With r2SCAN + spin-orbit coupling, we obtain for holes in InF2 in C2/c a maximum PF/τ at 300 K of 8.4 ×10¹⁰ W/(m K² s), a maximum PF/τ at 600 K of 17 ×10¹⁰ W/(m K² s) and a maximum PF/τ at 900 K of 25 ×10¹⁰ W/(m K² s).

Calculations on electrons in Pt2SeS3 in C2/m with HSE06 + spin-orbit coupling yield a maximum PF/τ at 300 K of 21 ×10¹⁰ W/(m K² s), a maximum PF/τ at 600 K of 58 ×10¹⁰ W/(m K² s) and a maximum PF/τ at 900 K of 87 ×10¹⁰ W/(m K² s).

Calculations on p-type conduction in ordered Ga0.25Al0.75As in P-43m with r2SCAN + spin-orbit coupling yield a maximum PF/τ at 300 K of 9.9 ×10¹⁰ W/(m K² s), a maximum PF/τ at 600 K of 36 ×10¹⁰ W/(m K² s) and a maximum PF/τ at 900 K of 72 ×10¹⁰ W/(m K² s).

Calculations on mobile electrons in In2Zn5S8 in I-4m2 with HSE06 + spin-orbit coupling yield a highest power factor normalised by the relaxation time at 900 K with a Seebeck coefficient of magnitude no less than 100 microvolts per K of 9.1 ×10¹⁰ W/(m K² s).

With r2SCAN + spin-orbit coupling, we obtain for mobile electrons in rocksalt CsI a highest power factor normalised by the relaxation time at 300 K with a Seebeck coefficient of magnitude no less than 100 microvolts per K of 2.5 ×10¹⁰ W/(m K² s) and a highest power factor normalised by the relaxation time at 600 K with a Seebeck coefficient of magnitude no less than 100 microvolts per K of 31 ×10¹⁰ W/(m K² s).

Calculations on mobile electrons in Be8Na6O11 in P-1 with r2SCAN + spin-orbit coupling yield a maximum PF/τ at 300 K of 3.2 ×10¹⁰ W/(m K² s), a maximum PF/τ at 600 K of 8.6 ×10¹⁰ W/(m K² s) and a maximum PF/τ at 900 K of 15 ×10¹⁰ W/(m K² s).

With HSE06 + spin-orbit coupling, we obtain for mobile electrons in β-SnF2 in P212121 a maximum PF/τ at 300 K of 10 ×10¹⁰ W/(m K² s), a maximum PF/τ at 600 K of 31 ×10¹⁰ W/(m K² s) and a maximum PF/τ at 900 K of 53 ×10¹⁰ W/(m K² s).

Calculations on mobile electrons in GaGeAsSe in P3m1 with HSE06 + spin-orbit coupling yield a highest power factor normalised by the relaxation time at 300 K with a Seebeck coefficient of magnitude no less than 100 microvolts per K of 20 ×10¹⁰ W/(m K² s).

With r2SCAN + spin-orbit coupling, we obtain for mobile electrons in GaInZnSe3S in P1 a highest power factor normalised by the relaxation time at 900 K with a Seebeck coefficient of magnitude no less than 100 microvolts per K of 8.8 ×10¹⁰ W/(m K² s).

Calculations on mobile electrons in L12 PbPt3 with r2SCAN + spin-orbit coupling (remark: The undoped crystal's own electrons and holes change the coefficient by 10 μV/K or more up to 10²¹ per cm³ at 300 K, up to 10²¹ at 600 K and up to 10²¹ at 900 K, and the second set's often at heavier doping and lower temperature too. Those values, of which some even have their sign reversed, hang on the overlap, and on giving electrons and holes the same relaxation time. HSE06 gives these bands no gap) yield a maximum PF/τ at 300 K of 0.28 ×10¹⁰ W/(m K² s), a maximum PF/τ at 600 K of 1.7 ×10¹⁰ W/(m K² s) and a maximum PF/τ at 900 K of 4.8 ×10¹⁰ W/(m K² s).

With HSE06 + spin-orbit coupling, we obtain for p-type conduction in Sn5CaTe6 in C2/m a highest power factor normalised by the relaxation time at 300 K with a Seebeck coefficient of magnitude no less than 100 microvolts per K of 12 ×10¹⁰ W/(m K² s).

Calculations on mobile electrons in hexagonal antiperovskite BiBa3N with r2SCAN + spin-orbit coupling (remark: The undoped crystal's own electrons and holes change the coefficient by 10 μV/K or more up to 10¹⁸ per cm³ at 900 K, and the second set's often at heavier doping and lower temperature too. Those values hang on the gap, and on giving electrons and holes the same relaxation time. r2SCAN usually makes a gap too narrow. HSE06 gives these bands a gap of 0.99 eV) yield a highest power factor normalised by the relaxation time at 300 K with a Seebeck coefficient of magnitude no less than 100 microvolts per K of 6.7 ×10¹⁰ W/(m K² s) and a highest power factor normalised by the relaxation time at 600 K with a Seebeck coefficient of magnitude no less than 100 microvolts per K of 27 ×10¹⁰ W/(m K² s).

Calculations on mobile electrons in GaBiCl4 in C2/c with HSE06 + spin-orbit coupling yield a maximum PF/τ at 300 K of 6.4 ×10¹⁰ W/(m K² s), a maximum PF/τ at 600 K of 9.9 ×10¹⁰ W/(m K² s) and a maximum PF/τ at 900 K of 10 ×10¹⁰ W/(m K² s).

With HSE, we obtain for mobile electrons in InCu4Tb in F-43m a maximum PF/τ at 300 K of 3.5 ×10¹⁰ W/(m K² s), a maximum PF/τ at 600 K of 17 ×10¹⁰ W/(m K² s) and a maximum PF/τ at 900 K of 40 ×10¹⁰ W/(m K² s).

Calculations on mobile electrons in NiAs-type BaO in P63/mmc with HSE06 + spin-orbit coupling yield a maximum PF/τ at 300 K of 10 ×10¹⁰ W/(m K² s), a maximum PF/τ at 600 K of 29 ×10¹⁰ W/(m K² s) and a maximum PF/τ at 900 K of 54 ×10¹⁰ W/(m K² s).

Calculations on electrons in Ge4SeS3 in Pm with r2SCAN + spin-orbit coupling (remark: The undoped crystal's own electrons and holes change the coefficient by 10 μV/K or more up to 10¹⁸ per cm³ at 900 K, and the second set's often at heavier doping and lower temperature too. Those values hang on the gap, and on giving electrons and holes the same relaxation time. r2SCAN usually makes a gap too narrow. HSE06 gives these bands a gap of 1.05 eV) yield a highest power factor normalised by the relaxation time at 300 K with a Seebeck coefficient of magnitude no less than 100 microvolts per K of 6.7 ×10¹⁰ W/(m K² s) and a highest power factor normalised by the relaxation time at 600 K with a Seebeck coefficient of magnitude no less than 100 microvolts per K of 24 ×10¹⁰ W/(m K² s).

With r2SCAN + spin-orbit coupling, we obtain for electrons in CuGa3As2Se2 in P-4m2 (remark: The undoped crystal's own electrons and holes change the coefficient by 10 μV/K or more up to 10¹⁸ per cm³ at 600 K and up to 10¹⁹ at 900 K, and the second set's often at heavier doping and lower temperature too. Those values hang on the gap, and on giving electrons and holes the same relaxation time. r2SCAN usually makes a gap too narrow. HSE06 gives these bands a gap of 0.91 eV) a highest power factor normalised by the relaxation time at 300 K with a Seebeck coefficient of magnitude no less than 100 microvolts per K of 0.81 ×10¹⁰ W/(m K² s) and a highest power factor normalised by the relaxation time at 600 K with a Seebeck coefficient of magnitude no less than 100 microvolts per K of 3.5 ×10¹⁰ W/(m K² s).

Calculations on electrons in stannite Cu2HgSnSe4 in I-42m with r2SCAN + spin-orbit coupling (remark: The undoped crystal's own electrons and holes change the coefficient by 10 μV/K or more up to 10¹⁸ per cm³ at 300 K, up to 10¹⁹ at 600 K and up to 10²⁰ at 900 K, and the second set's often at heavier doping and lower temperature too. Those values hang on the gap, and on giving electrons and holes the same relaxation time. r2SCAN can close a real gap) yield a maximum PF/τ at 300 K of 3.6 ×10¹⁰ W/(m K² s), a maximum PF/τ at 600 K of 12 ×10¹⁰ W/(m K² s) and a maximum PF/τ at 900 K of 22 ×10¹⁰ W/(m K² s).

With HSE06 + spin-orbit coupling, we obtain for p-type conduction in SnSc2Te4 in C2/m a maximum PF/τ at 300 K of 2.8 ×10¹⁰ W/(m K² s), a maximum PF/τ at 600 K of 9.0 ×10¹⁰ W/(m K² s) and a maximum PF/τ at 900 K of 17 ×10¹⁰ W/(m K² s).

With r2SCAN + spin-orbit coupling, we obtain for mobile electrons in BaVO6As in P21/c (remark: The electrons are so heavy that they may hop rather than move in bands, which the calculation assumes) a maximum PF/τ at 300 K of 3.4 ×10¹⁰ W/(m K² s), a maximum PF/τ at 600 K of 2.4 ×10¹⁰ W/(m K² s) and a maximum PF/τ at 900 K of 1.8 ×10¹⁰ W/(m K² s).

With r2SCAN + spin-orbit coupling, we obtain for mobile electrons in BaSbF5 in Pbcm a maximum PF/τ at 300 K of 9.4 ×10¹⁰ W/(m K² s), a maximum PF/τ at 600 K of 24 ×10¹⁰ W/(m K² s) and a maximum PF/τ at 900 K of 33 ×10¹⁰ W/(m K² s).

With r2SCAN + spin-orbit coupling, we obtain for mobile electrons in Ni4Ti3Sb4 in I-42m (remark: The undoped crystal's own electrons and holes change the coefficient by 10 μV/K or more up to 10¹⁸ per cm³ at 600 K and up to 10¹⁹ at 900 K, and the second set's often at heavier doping and lower temperature too. Those values hang on the gap, and on giving electrons and holes the same relaxation time. HSE06 gives these bands a gap of 0.81 eV) a maximum PF/τ at 300 K of 11 ×10¹⁰ W/(m K² s), a maximum PF/τ at 600 K of 34 ×10¹⁰ W/(m K² s) and a maximum PF/τ at 900 K of 55 ×10¹⁰ W/(m K² s).

With r2SCAN + spin-orbit coupling, we obtain for electrons in Sb2Se3 in C2/m (remark: The undoped crystal's own electrons and holes change the coefficient by 10 μV/K or more up to 10¹⁸ per cm³ at 600 K and up to 10¹⁹ at 900 K, and the second set's often at heavier doping and lower temperature too. Those values hang on the gap, and on giving electrons and holes the same relaxation time. r2SCAN usually makes a gap too narrow. HSE06 gives these bands a gap of 0.75 eV) a maximum PF/τ at 300 K of 16 ×10¹⁰ W/(m K² s), a maximum PF/τ at 600 K of 35 ×10¹⁰ W/(m K² s) and a maximum PF/τ at 900 K of 51 ×10¹⁰ W/(m K² s).

With r2SCAN + spin-orbit coupling, we obtain for mobile electrons in ScYN2 in P4/mmm (remark: The undoped crystal's own electrons and holes change the coefficient by 10 μV/K or more up to 10¹⁸ per cm³ at 600 K and up to 10¹⁹ at 900 K, and the second set's often at heavier doping and lower temperature too. Those values hang on the gap, and on giving electrons and holes the same relaxation time. r2SCAN usually makes a gap too narrow. HSE06 gives these bands a gap of 0.97 eV) a maximum PF/τ at 300 K of 9.7 ×10¹⁰ W/(m K² s), a maximum PF/τ at 600 K of 26 ×10¹⁰ W/(m K² s) and a maximum PF/τ at 900 K of 47 ×10¹⁰ W/(m K² s).